Simulation summary

[vdW-DF-cx] rhombohedral Nb3MoS8 [R3m]: density of electronic states g(E) within roughly 0.4 eV on either side of the Fermi level = 0.671 states/eV per atom